* IGZO (ZnInGaO4) in R3m, rhombohedral, silver dopant on an indium site (AgIn), chemically ordered model, uncharged defects at 1E20/cm³, 2 unpaired e⁻ per defect: r2SCAN + T-matrix and Boltzmann transport (remark: this method missed its lab check; leaves out scattering by the defect's spin or reorientation; the change in the bonds probably reaches beyond the atoms calculated; the real, disordered material conducts heat much less well) mean inverse phonon lifetime at 0.5 THz from defect-induced force-constant changes alone 0.0093 ns⁻¹, mean inverse phonon lifetime at 1 THz from defect-induced force-constant changes alone 0.15 ns⁻¹, mean inverse phonon lifetime at 1.5 THz from defect-induced force-constant changes alone 0.88 ns⁻¹, mean inverse phonon lifetime at 2 THz from defect-induced force-constant changes alone 2.2 ns⁻¹, mean inverse phonon lifetime at 3 THz from defect-induced force-constant changes alone 51 ns⁻¹, mean inverse phonon lifetime at 4 THz from defect-induced force-constant changes alone 13 ns⁻¹